1. BaZrO3 (Imma): r2SCAN+rVV10 net spin moment 0.0 μB/atom
2. Ba(ClO2)2 (Imm2): GW (G0W0 from r2SCAN) calculated electronic band gap 5.1 eV